First-principles data

- GaRuY4 (C2/c): DFT (r2SCAN) formation energy from the elements -0.41 eV atom⁻¹
- C7H5F2NO2 (P212121): r2SCAN+rVV10 electron effective mass for density of states calculations 9.2 m_0, effective density of states in the conduction band at room temperature 7e+20 cm⁻³, energy distance from the lowest conduction band to the next 0.00 eV, mh 18 m_0, density of states effective mass of holes 14 m_0, effective density of states in the valence band at room temperature 1.3e+21 cm⁻³
- GaMoTiC (P-6m2): DFT (r2SCAN) shortest Ti–C bond length 2.09 Å, shortest Mo–C bond length 2.12 Å, shortest Mo–Ga bond length 2.75 Å, shortest Ti–Ga bond length 2.79 Å
- ZnMn2P2O8 (C2/c): r2SCAN+U shifted to the HSE06 gap long-wavelength refractive index 1.72, electronic dielectric constant 2.96, refractive index at a wavelength of 589 nm 1.74, Δn (long-wavelength limit) 0.006, refractive-index anisotropy at 589 nm 0.006, Vd 58
- LaPtAu (C2/m): DFT (r2SCAN) formation energy from the elements -1.02 eV atom⁻¹
- Co5Fe4 (I4/mmm): DFT (r2SCAN) intraband plasma frequency 6.50 eV, RMS Fermi velocity 5.53 ×10⁵ m/s, product of electrical resistivity ρ and carrier mean free path λ 9.02 ×10⁻¹⁶ Ω m², lowest Drude plasma frequency 6.37 eV, largest principal plasma frequency 6.76 eV, ρλ product along the best axis 7.35 ×10⁻¹⁶ Ω m²
- La3Ga4Si4 (C2/m): DFT (r2SCAN) calculated band gap Eg 0.00 eV
- LiB2AsO6 (R-3): r2SCAN + SOC valence-band spin-splitting energy 0.00 meV, linear spin-splitting coefficient for holes 0.00 eV Å, energy separation of the spin-split conduction bands 0.00 meV, spin-splitting parameter α of the conduction band 0.00 eV Å
- Sn2Fe6Ca3O16 (Pm): r2SCAN+U single-crystal elastic constant C44 82.1 GPa, single-crystal elastic constant C55 70.9 GPa, single-crystal elastic constant C66 58.0 GPa, single-crystal elastic constant C15 2.9 GPa, single-crystal elastic constant C25 -6.0 GPa, single-crystal elastic constant C35 -5.1 GPa
- Cs3AmO2Cl4 (C2/c): r2SCAN+rVV10 E_above_hull 38 meV atom⁻¹, E_coh 3.94 eV atom⁻¹, crystallographic density Dx 4.36 g/cc, formation enthalpy with spin-orbit coupling -2.395 eV atom⁻¹
- C4H7K3O12P2 (P-1): r2SCAN+rVV10 electron effective mass for density of states calculations 6.6 m_0, effective density of states in the conduction band at room temperature 4.3e+20 cm⁻³, energy distance from the lowest conduction band to the next 0.16 eV, mh 12 m_0, density of states effective mass of holes 11 m_0, effective density of states in the valence band at room temperature 8.9e+20 cm⁻³
- C15 Pt2Gd: DFT (r2SCAN) d ln M/d ln V 0.10, bulk modulus 174 GPa
- Ga2ZnAg8 (C2/m): DFT (r2SCAN) single-crystal elastic constant C11 136 GPa, single-crystal elastic constant C12 90.6 GPa, single-crystal elastic constant C13 67.5 GPa, single-crystal elastic constant C22 117 GPa, single-crystal elastic constant C23 93.8 GPa, single-crystal elastic constant C33 144 GPa
- CoNi2Rb2S4 (Fmmm): DFT (r2SCAN) hole mass along the b-axis 1.7 m_0, mh* along a 5.2 m_0
- MnNiMg14O16 (Pmmm): DFT (r2SCAN) antiferromagnetic ordering temperature 166 K, T_MFA 394 K, Curie-Weiss temperature θCW -275 K, bandwidth of spin-wave excitations 127 meV, maximum magnon velocity 22 km s⁻¹
- Hf3Mg2Sc2 (Cmmm): DFT (r2SCAN) principal component of the electric field gradient at the scandium site -1.91 ×10²¹ V/m², ηQ(Sc) 0.42, Sc NQCC (absolute value) 10.1 MHz, maximum scandium nuclear quadrupole resonance (NQR) frequency 2.13 MHz, principal component of the electric field gradient at the magnesium site -0.91 ×10²¹ V/m², ηQ(Mg) 0.95